Calculated properties

Q: What does ωB97M-V//ωB97X-D3(BJ) give for the breakup of the free negative ion BI2⁻ into BI and I⁻ fragments (remark: not checked against measurements)?
A: The 0 K dissociation energy is 1.02 eV.